DFT results

| Crystal | Space group | Theory | Bulk modulus [GPa] | experiment |
|---|---|---|---|---|
| Al2Si2SO5 | Cm | r2SCAN | 143 | - |
| RbSc2F7 | No. 65 | PBEsol | 82 | - |
| BaSr3Ca4Sn4 | No. 6 | PET-MAD-S 1.6 (machine-learned potential) | 30 | - |
| AgGa2Al3 | C2/m | PET-OMAD-S (machine-learned potential) | 75 | - |
| CaIrRu | No. 74 | PET-OMat-S (machine-learned potential) | 148 | - |
| MgZrNi2 | Amm2 | PBEsol | 110 | - |
| FeCoPd2Ni5 | No. 8 | r2SCAN | 201 | - |
| Na5HCl4 | No. 139 | WC | 24 | - |
| Au6CuAgSn6 | No. 146 | r2SCAN | 64 | - |
| LiBaBiICl5 | No. 1 | SevenNet-l3i5 (machine-learned potential) | 20 | - |
| Co6Ni3Cu | No. 38 | PBEsol | 230 | - |
| Ca2Mg5Y | No. 139 | PBEsol | 33 | - |
| Cu5CoPt2Ni6 | No. 8 | EAM (force field) | 162 | - |
| Mn5FeCo4 | P4/mmm | MEAM (force field) | 173 | - |
| Y2PoTe | No. 123 | r2SCAN | 61 | - |
| gallium(II) sulfide | No. 8 | PET-MAD-S 1.6+D3(BJ) (machine-learned potential) | 37 | GaS (P63/mmc): bulk modulus = 37 GPa |
| Mg8Au3Bi2 | Cmmm | SevenNet-l3i5 (machine-learned potential) | 43 | - |
| Fe2Co3Si3 | No. 38 | PET-OMat-S (machine-learned potential) | 206 | - |
| Sc3Zn4SnSi | No. 174 | r2SCAN | 93 | - |
| KNa2Au3C6 | C2/m | PET-OMat-S (machine-learned potential) | 40 | - |
| Ca6Pd2Ge | No. 189 | PBEsol | 41 | - |
| CoSbP | No. 14 | PET-OMat-S+D3(BJ) (machine-learned potential) | 139 | - |
| Cs3KAg2Sb2 | No. 6 | PBEsol | 16 | - |
| Sn4Ge4SeSTe6 | No. 2 | SevenNet-0 (machine-learned potential) | 42 | - |